{"formula": "tetragonal MgSn3Te4", "sg": "P4/mmm, No. 123", "xc": "r²SCAN+rVV10", "absorption of a small sphere in water (400 to 700 nm) [μm²/μm³]": 11, "absorption of a small sphere in water (700 to 1350 nm) [μm²/μm³]": 1.8}
{"formula": "monoclinic Ba6Au2NS", "sg": "P21/c, No. 14", "xc": "r²SCAN+rVV10", "states at the Fermi level per eV per atom of its element (Ba 5d)": 0.80, "states at the Fermi level per eV per atom of its element (Au 5d)": 0.036, "states at the Fermi level per eV per atom of its element (N 2p)": 0.18, "states at the Fermi level per eV per atom of its element (S 3p)": 0.086}
{"formula": "monoclinic InNbOCl4", "sg": "C2, No. 5", "xc": "r²SCAN+rVV10", "hole mass (at 2° from c) [m_e]": 0.33, "hole mass (along b) [m_e]": 2.4, "hole mass (at 2° from the normal to the bc plane) [m_e]": 4.1}
{"formula": "rhombohedral Tl2CaMnBr6", "sg": "R-3, No. 148", "xc": "r²SCAN+U+rVV10", "electrons per atom (filled shells, Tl 6s)": 2.0, "band centre from the valence band top (filled shells, Tl 6s) [eV]": -3.34, "electrons per atom (filled shells, Tl 6p)": 0.8, "electrons per atom (filled shells, Mn 3d)": 5.2, "band centre from the valence band top (filled shells, Mn 3d) [eV]": -3.03, "electrons per atom (filled shells, Br 4p)": 5.6}
{"formula": "orthorhombic LiSmEu2O4", "sg": "Pnma, No. 62", "xc": "r²SCAN", "states at the Fermi level per eV per atom of its element (Sm 5d)": 0.009, "states at the Fermi level per eV per atom of its element (Eu 5d)": 0.010, "states at the Fermi level per eV per atom of its element (Eu 4f)": 0.56, "states at the Fermi level per eV per atom of its element (O 2p)": 0.008}
{"formula": "tetragonal SrCdGeCl6", "sg": "P42nm, No. 102", "xc": "r²SCAN+rVV10", "field gradient Vzz (Sr) [×10²¹ V/m²]": 1.85, "field gradient's asymmetry (Sr)": 0.71, "quadrupole coupling size (Sr) [MHz]": 13.6, "highest NQR line (Sr) [MHz]": 2.18, "field gradient Vzz (Cd) [×10²¹ V/m²]": -1.33, "field gradient's asymmetry (Cd)": 0.85}
{"formula": "monoclinic Ag3Te2Se4", "sg": "C2/m, No. 12", "xc": "r²SCAN+rVV10", "mean interband ε2 from 800 to 2500 nm": 20}
{"formula": "rhombohedral silver bismuth telluride", "sg": "R-3m, No. 166", "xc": "r²SCAN+rVV10", "interband ε2 (0.5 eV)": 0.00, "interband ε2 (0.75 eV)": 0.00, "interband ε2 (1 eV)": 0.00, "interband ε2 (1.25 eV)": 0.98, "interband ε2 (1.5 eV)": 18, "interband ε2 (2 eV)": 88}